Calculated properties

formula, symmetry, system, theory, ΔHf [eV per atom], experimental value
MgAl2Ge2, P-3m1, -, DFT (r2SCAN), -0.1, -
Al2Pt5Zn, "Cmmm, no. 65", -, r²SCAN+rVV10, -0.8, -
clinopyroxene CaGe2MnO6, -, -, r²SCAN+U+rVV10, -2.3, -
AuCoTe4, "P2/m, no. 10", -, DFT (r2SCAN), -0.1, -
Ca12CrO32V7, "P1, no. 1", -, DFT (r2SCAN), -3.0, -
Cu2S3SeSiZn, "Cm, no. 8", -, DFT (r2SCAN), -0.6, -
AgCaO2, "C2/m, no. 12", -, DFT (r2SCAN), -1.7, -
4H-S2Sn, "P6_3mc, no. 186", -, vdW-DF-cx, -0.4, "S2Sn (berndtite, P-3m1): formation enthalpy -0.578 eV/atom"
BNb54, "P4/mmm, no. 123", spin-unpolarized, DFT (r2SCAN), 0.0, -
NbO, Pm-3m, -, DFT (r2SCAN), -2.2, formation enthalpy -420 kJ/mol (298 K)
Be2MgTe3, "Cmc2_1, no. 36", -, r²SCAN+rVV10, -0.6, -
Ba3Ir2LaO9, "P6_3/mmc, no. 194", -, DFT (r2SCAN), -2.3, -
O15Rb2Si6Ti, "Cc, no. 9", -, DFT (r2SCAN), -3.0, -
CdCu2GeSe2Te2, "C2, no. 5", -, r²SCAN+rVV10, -0.3, -
MoAl35As18P18, Pm, -, r²SCANh, -0.7, -
Y11Al20WO48, F222, -, DFT (r2SCAN), -3.5, -
Cr4GeS8, F-43m, -, DFT (r2SCAN), -0.9, -
Zn2SiO4, R-3, -, DFT (r2SCAN), -2.3, formation enthalpy -2.4233 eV/atom (298 K)
NdTa2N4, Cmcm, -, DFT (r2SCAN), -1.5, -
HfAl4C4, P-3m1, -, DFT-LDA, -0.3, -
ClSe12Te4Zn16, "R3m, no. 160", spin-unpolarized, r²SCAN+rVV10, -0.7, -
Ba(C3H2O3N3)2·2H2O, "P-1, no. 2", -, r²SCAN+rVV10, -1.0, -
Ba6IrO2, "C2/c, no. 15", -, r²SCAN+rVV10, -1.3, -
liebenbergite (Ni2O4Si), -, -, r²SCAN+U+rVV10, -2.0, formation enthalpy -335.85 kcal/mol (298 K)
CrFe4, Fmmm, -, DFT (r2SCAN), 0.1, -
Pt3In2Sb, Cmcm, -, r²SCAN+rVV10, -0.6, -
ZrAl3-type InPd3, -, -, DFT (r2SCAN), -0.5, -
La2N3W, "C2/m, no. 12", -, DFT (r2SCAN), -1.3, -
Ag8Ge8IrP24Si7, "Cm, no. 8", -, DFT (r2SCAN), -0.1, -
CoGaO6Sr3, "R-3c, no. 167", spin-unpolarized, DFT (r2SCAN), -2.5, -
AgBrF5, "P-1, no. 2", -, r²SCAN+D4, -1.1, -
CuIn5S4Se4, "F-43m, no. 216", -, DFT (r2SCAN), -0.7, -